Task: estimate the DFT-HSE06 result for diffusion of the N_O-Va_O complex in cubic Sc2O3 (path: the lowest for long-range travel, charge +1) (remark: a rival form or path lies close; not checked against measurements).
Answer: minimum eigenvalue of ΔPij = Pij(saddle) − ⟨Pij(ground state)⟩, averaged over orientations, P being the elastic dipole tensor (positive for expansion) -0.3 eV, intermediate principal component of the activation elastic dipole, saddle point minus orientation-averaged ground state (positive if it expands the crystal) 4.0 eV and maximum eigenvalue of the elastic dipole difference P_saddle − ⟨Pgs⟩, with ⟨ ⟩ the average over orientations (positive = expansive) 10.8 eV

Task: estimate the DFT-PBEsol result for Al hopping between interstitial positions in monoclinic HfO2 (path: the lowest for long-range travel within one plane, charge +3) (remark: not checked against measurements).
Answer: minimum eigenvalue of ΔPij = Pij(saddle) − ⟨Pij(ground state)⟩, averaged over orientations, P being the elastic dipole tensor (positive for expansion) -12.0 eV, intermediate principal component of the activation elastic dipole, saddle point minus orientation-averaged ground state (positive if it expands the crystal) 10.8 eV and maximum eigenvalue of the elastic dipole difference P_saddle − ⟨Pgs⟩, with ⟨ ⟩ the average over orientations (positive = expansive) 17.6 eV

Task: estimate the DFT-r2SCAN result for diffusion of the Ag_W-Va_W complex in W (path: the lowest for long-range travel) (remark: the same calculation in PBEsol missed its lab check).
Answer: minimum eigenvalue of ΔPij = Pij(saddle) − ⟨Pij(ground state)⟩, averaged over orientations, P being the elastic dipole tensor (positive for expansion) -3.5 eV, intermediate principal component of the activation elastic dipole, saddle point minus orientation-averaged ground state (positive if it expands the crystal) 3.1 eV and maximum eigenvalue of the elastic dipole difference P_saddle − ⟨Pgs⟩, with ⟨ ⟩ the average over orientations (positive = expansive) 6.3 eV

Q: What does DFT-PBEsol give for diffusion of the O_C-Va_C complex in β-SiC (path: the lowest for long-range travel, charge +2) (remark: a rival form or path lies close; not checked against measurements)?
A: The minimum eigenvalue of ΔPij = Pij(saddle) − ⟨Pij(ground state)⟩, averaged over orientations, P being the elastic dipole tensor (positive for expansion) is -14.2 eV, the intermediate principal component of the activation elastic dipole, saddle point minus orientation-averaged ground state (positive if it expands the crystal) is 12.8 eV and the maximum eigenvalue of the elastic dipole difference P_saddle − ⟨Pgs⟩, with ⟨ ⟩ the average over orientations (positive = expansive) is 18.5 eV.

Task: estimate the DFT-PBEsol result for As migration by the interstitial mechanism in alpha-quartz SiO2 (P3221) (path: the lowest for long-range travel along one line, charge -1) (remark: a rival form or path lies close; depends on the cell's size; not checked against measurements).
Answer: minimum eigenvalue of ΔPij = Pij(saddle) − ⟨Pij(ground state)⟩, averaged over orientations, P being the elastic dipole tensor (positive for expansion) -7.0 eV, intermediate principal component of the activation elastic dipole, saddle point minus orientation-averaged ground state (positive if it expands the crystal) -1.6 eV and maximum eigenvalue of the elastic dipole difference P_saddle − ⟨Pgs⟩, with ⟨ ⟩ the average over orientations (positive = expansive) 8.4 eV

Task: estimate the DFT-r2SCAN result for H hopping between interstitial positions in Ir (path: the lowest for long-range travel) (remark: the same calculation in PBEsol missed its lab check).
Answer: minimum eigenvalue of ΔPij = Pij(saddle) − ⟨Pij(ground state)⟩, averaged over orientations, P being the elastic dipole tensor (positive for expansion) -0.6 eV, intermediate principal component of the activation elastic dipole, saddle point minus orientation-averaged ground state (positive if it expands the crystal) 4.5 eV and maximum eigenvalue of the elastic dipole difference P_saddle − ⟨Pgs⟩, with ⟨ ⟩ the average over orientations (positive = expansive) 4.5 eV

Task: estimate the DFT-HSE06 result for Li hopping between interstitial positions in cubic Y2O3 (Ia-3) (path: the lowest for long-range travel, charge +1) (remark: not checked against measurements).
Answer: minimum eigenvalue of ΔPij = Pij(saddle) − ⟨Pij(ground state)⟩, averaged over orientations, P being the elastic dipole tensor (positive for expansion) -4.1 eV, intermediate principal component of the activation elastic dipole, saddle point minus orientation-averaged ground state (positive if it expands the crystal) -3.2 eV and maximum eigenvalue of the elastic dipole difference P_saddle − ⟨Pgs⟩, with ⟨ ⟩ the average over orientations (positive = expansive) -0.3 eV

Task: estimate the DFT-HSE06 result for Cl hopping between interstitial positions in GaAs (path: the lowest for long-range travel, charge +1) (remark: a rival form or path lies close; the same calculation in r2SCAN missed its lab check).
Answer: minimum eigenvalue of ΔPij = Pij(saddle) − ⟨Pij(ground state)⟩, averaged over orientations, P being the elastic dipole tensor (positive for expansion) -0.3 eV, intermediate principal component of the activation elastic dipole, saddle point minus orientation-averaged ground state (positive if it expands the crystal) 0.1 eV and maximum eigenvalue of the elastic dipole difference P_saddle − ⟨Pgs⟩, with ⟨ ⟩ the average over orientations (positive = expansive) 5.7 eV

Task: estimate the DFT-HSE06 result for Ga migration by the vacancy mechanism in θ-Al2O3 (C2/m) (path: the lowest for long-range travel along one line, on Al's site, paired with a vacancy of Al, charge -3) (remark: a rival form or path lies close; not checked against measurements).
Answer: minimum eigenvalue of ΔPij = Pij(saddle) − ⟨Pij(ground state)⟩, averaged over orientations, P being the elastic dipole tensor (positive for expansion) -5.6 eV, intermediate principal component of the activation elastic dipole, saddle point minus orientation-averaged ground state (positive if it expands the crystal) -4.5 eV and maximum eigenvalue of the elastic dipole difference P_saddle − ⟨Pgs⟩, with ⟨ ⟩ the average over orientations (positive = expansive) 6.5 eV

Task: estimate the DFT-r2SCAN result for diffusion of the Y_La-Va_La complex in A-La2O3 (path: the lowest for long-range travel within one plane, charge -3) (remark: a rival form or path lies close; an unconfirmed saddle; not checked against measurements).
Answer: minimum eigenvalue of ΔPij = Pij(saddle) − ⟨Pij(ground state)⟩, averaged over orientations, P being the elastic dipole tensor (positive for expansion) -1.2 eV, intermediate principal component of the activation elastic dipole, saddle point minus orientation-averaged ground state (positive if it expands the crystal) 0.9 eV and maximum eigenvalue of the elastic dipole difference P_saddle − ⟨Pgs⟩, with ⟨ ⟩ the average over orientations (positive = expansive) 9.1 eV

Task: estimate the DFT-PBEsol result for La migration by the interstitial mechanism in Si2N2O (Cmc21) (path: the lowest for long-range travel along one line, charge +3) (remark: not checked against measurements).
Answer: minimum eigenvalue of ΔPij = Pij(saddle) − ⟨Pij(ground state)⟩, averaged over orientations, P being the elastic dipole tensor (positive for expansion) -9.4 eV, intermediate principal component of the activation elastic dipole, saddle point minus orientation-averaged ground state (positive if it expands the crystal) -1.1 eV and maximum eigenvalue of the elastic dipole difference P_saddle − ⟨Pgs⟩, with ⟨ ⟩ the average over orientations (positive = expansive) 9.0 eV

Q: What does DFT-PBEsol give for He hopping between interstitial positions in MnP-type NiSi (Pnma) (path: the lowest for long-range travel along one line) (remark: not checked against measurements)?
A: The minimum eigenvalue of ΔPij = Pij(saddle) − ⟨Pij(ground state)⟩, averaged over orientations, P being the elastic dipole tensor (positive for expansion) is 1.8 eV, the intermediate principal component of the activation elastic dipole, saddle point minus orientation-averaged ground state (positive if it expands the crystal) is 3.8 eV and the maximum eigenvalue of the elastic dipole difference P_saddle − ⟨Pgs⟩, with ⟨ ⟩ the average over orientations (positive = expansive) is 5.7 eV.

Q: What does DFT-r2SCAN give for diffusion of the Te_Ge-Va_Ge complex in Ge (path: the lowest for long-range travel, charge -2) (remark: this method missed its lab check)?
A: The minimum eigenvalue of ΔPij = Pij(saddle) − ⟨Pij(ground state)⟩, averaged over orientations, P being the elastic dipole tensor (positive for expansion) is -4.2 eV, the intermediate principal component of the activation elastic dipole, saddle point minus orientation-averaged ground state (positive if it expands the crystal) is 1.0 eV and the maximum eigenvalue of the elastic dipole difference P_saddle − ⟨Pgs⟩, with ⟨ ⟩ the average over orientations (positive = expansive) is 2.8 eV.

Q: What does RPBE give for diffusion of the Nb_Ti-Va_Ti complex in C54 TiSi2 (path: the lowest for long-range travel) (remark: a rival form or path lies close; not checked against measurements)?
A: The minimum eigenvalue of ΔPij = Pij(saddle) − ⟨Pij(ground state)⟩, averaged over orientations, P being the elastic dipole tensor (positive for expansion) is 0.4 eV, the intermediate principal component of the activation elastic dipole, saddle point minus orientation-averaged ground state (positive if it expands the crystal) is 9.2 eV and the maximum eigenvalue of the elastic dipole difference P_saddle − ⟨Pgs⟩, with ⟨ ⟩ the average over orientations (positive = expansive) is 16.1 eV.

Task: estimate the DD-r2SCAN result for Cu hopping between interstitial positions in InP (path: the lowest for long-range travel, charge +1) (remark: the same calculation in r2SCAN missed its lab check).
Answer: minimum eigenvalue of ΔPij = Pij(saddle) − ⟨Pij(ground state)⟩, averaged over orientations, P being the elastic dipole tensor (positive for expansion) -1.9 eV, intermediate principal component of the activation elastic dipole, saddle point minus orientation-averaged ground state (positive if it expands the crystal) -0.5 eV and maximum eigenvalue of the elastic dipole difference P_saddle − ⟨Pgs⟩, with ⟨ ⟩ the average over orientations (positive = expansive) 0.9 eV

Q: What does DFT-HSE06 give for Na hopping between interstitial positions in beta-Ga2O3 (C2/m) (path: the lowest for long-range travel along one line, charge +1) (remark: not checked against measurements)?
A: The minimum eigenvalue of ΔPij = Pij(saddle) − ⟨Pij(ground state)⟩, averaged over orientations, P being the elastic dipole tensor (positive for expansion) is -5.2 eV, the intermediate principal component of the activation elastic dipole, saddle point minus orientation-averaged ground state (positive if it expands the crystal) is 1.1 eV and the maximum eigenvalue of the elastic dipole difference P_saddle − ⟨Pgs⟩, with ⟨ ⟩ the average over orientations (positive = expansive) is 6.9 eV.